Computed values

GGA-PBEsol predicts that ordered K0.5Li0.5O4Cl (R-3m) (5 GPa) has an a of 5.112 Å, a length of lattice vector c of 17.98 Å, a calculated density of 2.999 g/cm^3, a mean nearest-neighbour distance of 1.613 Å and a mean bond length between the Cl site and its 4 nearest neighbours of 1.451 Å.
GGA-PBE gives zinc manganite (Imma) (+0.5% equibiaxial strain in (001)) a distance from oxygen to the furthest atom in its first coordination sphere of 2.196 Å.
GLLB-SC predicts that GaAlN2 (P3m1) has an orientationally averaged effective hole mass (harmonic average) of 0.761 m_0.
r2SCAN meta-GGA gives Pb2BiTaO6 (R-3) a theoretical band gap of 2.25 eV.
PET-OMat-S (machine-learned potential) gives Ga3AlAs3Sb (Pm) an incompressibility of 55 GPa.
GGA-PBE gives IrCu (P-6m2) (+0.75% equibiaxial strain in (0001)) (remark: doubtful) a mean in-plane stress (negative in compression) of 3.591 GPa.
r2SCAN meta-GGA gives ScTa3Fe8 (P3m1) (ferromagnetic) (remark: doubtful: it includes the strain energy of another functional's geometry) a heat of formation of -0.08 eV per atom.
GGA-PBE gives Ga (Cmce) (+1% biaxial strain in the (100) plane) (remark: doubtful) a D(E) averaged from about 0.2 eV below to about 0.2 eV above E_F of 0.225 states/eV per atom.
GGA-PBEsol predicts that SrSnS3 (Pnma) (+4.5% uniaxial strain along [100]) has an orientationally averaged effective hole mass (harmonic average) of 0.824 m_0, an E_strained − E_unstrained of 5.420 meV/atom and a uniaxial normal stress (compression negative) of 1.694 GPa.
GGA-PBEsol predicts that Hf4CN3 (I4/mmm) (12 GPa) has a mean atomic volume of 11.1 A^3/atom.
PET-OMat-S (machine-learned potential) predicts that rutile HfO2 (P42/mnm) (-1.5% biaxial strain in the (001) plane) has an E_strained − E_unstrained of 6.606 meV/atom and a mean in-plane stress (negative in compression) of -5.634 GPa.
MACE-MPA-0 (machine-learned potential) predicts that Zr2PtNiSi2 (P2_1/m) has a G_VRH of 90.41 GPa and an E_VRH of 230.2 GPa.